Simulation summary

Crystal; Case; Functional; Remark; Free-surface segregation energy, ΔE_seg^FS, relative to substitutional solute in bulk Cu, for the lowest-energy site on either fracture surface (negative = segregation favored) [eV]
Cl solute at the Σ9(114)[1-10] STGB in fcc Cu; areal solute density 1/1.08 nm⁻²; r²SCAN; not checked against measurements; -4.02